DFT results

GeCSi₂O₈ (space group P3, No. 143), at 5 GPa by DFT (PBE) → a-axis lattice constant 4.666 Å, c lattice constant 8.358 Å, D_calc 2.833 g cm⁻³, mean distance to the closest neighbouring atom 1.522 Å, minimum first-shell distance around Si 1.596 Å, longest Si bond length in the first coordination shell 1.618 Å